Computed values

orthorhombic V3BO6 (Pnma)
functional: r2SCAN+U
mean Bader charge (V): 1.95 e
mean Bader charge (B): 2.42 e
mean Bader charge (O): -1.38 e

monoclinic RbCoTiTe3 (P2_1/m)
functional: r2SCAN+rVV10
mean Bader charge (Rb): 0.78 e
mean Bader charge (Co): 0.29 e
mean Bader charge (Ti): 1.51 e
mean Bader charge (Te): -0.86 e

orthorhombic LaMg7Zn5 (Imm2)
functional: r²SCAN
mean Bader charge (La): 1.03 e
mean Bader charge (Zn): -1.78 e

monoclinic FrY5S8 (C2/m)
functional: r2SCAN+rVV10
mean Bader charge (Fr): 0.85 e
mean Bader charge (Y): 2.02 e
mean Bader charge (S): -1.37 e